Calculated properties

Calculations on an As_S center (site 2 of 7) in ordered MoS1.75Se0.25 (Pm, no. 6) (doped with 7.14% arsenic) with DFT-LDA yield a calculated widest band gap in the vicinity of the Fermi level of 0.376 eV and a calculated energy gap between occupied and unoccupied states of 0.000 eV.
With PBEsol+D3(BJ), we obtain for AlGaMgO4 (R3m, no. 160) a calculated widest band gap in the vicinity of the Fermi level of 2.672 eV and a calculated energy gap between occupied and unoccupied states of 2.672 eV.
With HSE06@PBE, we obtain for a neutral V_Sb center in L-SbOF (supercell size: 24 atoms) (remark: doubtful) a calculated widest band gap in the vicinity of the Fermi level of 1.463 eV.
Calculations on a neutral Al_i center in Al3P2As (C222, no. 21) (supercell size: 24 atoms) with r²SCAN yield a calculated widest band gap in the vicinity of the Fermi level of 0.784 eV and a calculated energy gap between occupied and unoccupied states of 0.000 eV.
With HSE06@PBE, we obtain for a sheet of Mo3SSe3Te2 a calculated widest band gap in the vicinity of the Fermi level of 2.045 eV and a calculated energy gap between occupied and unoccupied states of 2.045 eV.
With HSE, we obtain for a neutral Sc_In center (site 1 of 2) in ScIn2AlO6 (R3, no. 146) (supercell size: 40 atoms) a calculated widest band gap in the vicinity of the Fermi level of 4.696 eV and a calculated energy gap between occupied and unoccupied states of 4.696 eV.
With HSE06+D3(BJ), we obtain for ordered Sn0.2Si0.8C (I-4, no. 82) a calculated widest band gap in the vicinity of the Fermi level of 2.497 eV and a calculated energy gap between occupied and unoccupied states of 2.497 eV.
With HSE06@PBE, we obtain for a neutral V_S center in orthorhombic InS (Pnnm, no. 58) (supercell size: 32 atoms) (remark: doubtful) a calculated widest band gap in the vicinity of the Fermi level of 0.980 eV and a calculated energy gap between occupied and unoccupied states of 0.980 eV. In the lab, undoped InS (β, orthorhombic, Pnnm) shows a band gap of 2.07 eV (indirect).
Calculations on a neutral V_Te center in CdTe (P3m1, no. 156) (supercell size: 36 atoms) with HSE06@PBE yield a calculated widest band gap in the vicinity of the Fermi level of 1.700 eV and a calculated energy gap between occupied and unoccupied states of 1.700 eV. Measurements on undoped CdTe (β, F-43m) find a band gap of 1.44 eV (300 K).
Calculations on RbMgBO3 (P63/mmc, no. 194) with HSEsol yield a calculated widest band gap in the vicinity of the Fermi level of 5.909 eV and a calculated energy gap between occupied and unoccupied states of 5.909 eV.
With optB86b-vdW, we obtain for Ge3Si3N8 (R3) a calculated widest band gap in the vicinity of the Fermi level of 3.084 eV and a calculated energy gap between occupied and unoccupied states of 3.084 eV.
With PBE0, we obtain for In8Se5S3 (Pm) a calculated widest band gap in the vicinity of the Fermi level of 1.890 eV and a calculated energy gap between occupied and unoccupied states of 1.890 eV.